DFT results

compound & space group & functional & result & experiment \\
\hline
Ba3IrO7 & P4/mbm & r²SCAN & volume 16 Å³/atom & - \\
Ti$_5$Fe$_7$O$_{18}$ & P1 & r2SCAN+U+rVV10 & formation energy -2.4 eV/atom & - \\
In$_2$La$_5$ & Ibam & r2SCAN+rVV10 & density 6.65 g/cm³; energy above competing phases 41 meV/atom; cohesive energy 4.18 eV/atom; states at Fermi level 0.98 per eV per atom & - \\
monoclinic tantalum trisulfide & P2$_1$/m & r2SCAN+rVV10 & shear modulus 32 GPa; Young's modulus 79 GPa & TaS3 (orthorhombic, C2221): Young's modulus 350 GPa (298 K, along chain axis, vibrating reed) \\
Ru$_4$Ca$_3$Ge$_4$ & I$\bar{4}$3m & Meep, on r2SCAN & wire-grid extinction ratio at 365 nm 24.6 dB; wire-grid transmittance at 365 nm 65 % & - \\
CdBeSi$_2$P$_4$ & I$\bar{4}$ & r2SCAN+rVV10 & shear modulus 55 GPa; Young's modulus 139 GPa & - \\
Mg$_2$GeSiN$_4$ & Pmn2$_1$ & r²SCAN & lattice thermal conductivity along a at 300 K by the Boltzmann equation in r2SCAN 75.03 W/(m K); lattice thermal conductivity along b at 300 K by the Boltzmann equation in r2SCAN 44.95 W/(m K); lattice thermal conductivity along c at 300 K by the Boltzmann equation in r2SCAN 70.45 W/(m K); free path beyond which half of the heat is carried at 300 K by the Boltzmann equation in r2SCAN 249.8 nm; mean lattice thermal conductivity with one isotope of each element at 300 K by the Boltzmann equation in r2SCAN 68.80 W/(m K); share of the heat-carrying phonons' scattering that is by four-phonon collisions at 300 K by the Boltzmann equation in r2SCAN 1.7 % & - \\
Co$_9$EuSi$_2$ & I4$_1$/amd & r²SCAN & shear modulus 59 GPa; Young's modulus 155 GPa & - \\
MnRb$_3$F$_7$ & P4/mbm & HSE & formation energy -2.8 eV/atom & - \\
(10$\bar{1}$1)-oriented HoIr$_{3}$Ge$_{7}$ surface & R$\bar{3}$c & r2SCAN+rVV10 & surface energy 1.6 J/m2 & - \\
Ag2BeSnSe4 & I-4 & HSE & highest vibration at Γ, without the longitudinal shift, in HSE06 465 cm⁻¹; strength of the strongest infrared line in HSE06 898 km/mol per formula unit; strength per volume of all the infrared lines in HSE06 9.83 km/mol per Å³; share of the strongest infrared line in the strength of all, in HSE06 47 %; frequency of the strongest infrared line in HSE06 465 cm⁻¹ & - \\
rhombohedral perovskite CuLaO$_3$ & - & isotropic Eliashberg theory in r2SCAN & superconducting temperature by isotropic Eliashberg theory in r2SCAN 0.5 K & - \\